formula	space group	case	theory	remark	result	measured
MnB<sub>2</sub>	P6/mmm	-	WC	not the ground state	total magnetic moment per atom 0.6 μB/atom	saturation moment per atom 0.19 μB (per Mn atom, corrected for Mn3B4 impurity)
SrAuBi	P6<sub>3</sub>/mmc	+1% biaxial strain in the (10-10) plane, other dimensions held	DFT-PBE	without LO-TO splitting	highest optical phonon frequency at Γ 114 cm-1	-
Sc<sub>2</sub>O<sub>3</sub>	R-3c	-	DFT-PBE	doubtful: it includes the strain energy of another functional's geometry	enthalpy of formation -3.5 eV per atom	Sc2O3 (Ia-3): formation enthalpy -1908.7 kJ/mol (298 K)
V<sub>2</sub>RuCoSi<sub>2</sub>	R-3m	-	SevenNet-0 (machine-learned potential)	-	single-crystal elastic constant C44 75.62 GPa	-
BaSnZr2O6	Pmm2	-2.4% biaxial strain in the (010) plane	MACE-MPA-0 (machine-learned potential)	-	average volume per atom 15 Å3/atom	-
BaCaTi<sub>2</sub>O<sub>6</sub>	P4/mmm	-	DFT-PBEsol	-	average volume per atom 12 Å3/atom	-
Si<sub>3</sub>GeSn<sub>2</sub>	Imm2	-	SevenNet-0 (machine-learned potential)	doubtful: it relaxed to a cell whose proportions differ from the given one's by over 8%	enthalpy of formation 0.1 eV per atom	-
MnCoSn<sub>2</sub>O<sub>6</sub>	R3	-	DFT-PBE	-	DOS near E<sub>F</sub> (about ±0.2 eV) 0.621 states/eV per atom; spin polarization ratio near the Fermi energy 97.05 %; largest atomic spin magnetic moment 4.275 μB	-
AlGa<sub>3</sub>O<sub>6</sub>	R3	+3% biaxial strain in the (0001) plane, other dimensions held	DFT-PBE	without LO-TO splitting	highest optical phonon frequency at Γ 606 cm-1	-
HgZnS<sub>2</sub>	P3m1	+3% biaxial strain in the (11-20) plane, other dimensions held	DFT-r2SCAN	-	strain energy 19.03 meV per atom; average in-plane stress (tensile positive) 4.206 GPa	-
SnGa<sub>4</sub>Se<sub>7</sub>	Pc	+1% uniaxial strain along [001], other dimensions held	vdW-DF-C09	-	computed minimum direct band gap 1.749 eV	unstrained SnGa4Se7 (monoclinic, Pc): band gap 2.55 eV (single crystal)
KNaZn<sub>2</sub>F<sub>6</sub>	Fm-3m	+3% uniaxial strain along [001], other dimensions held	HSE06@PBE	-	computed bandgap 5.7 eV	-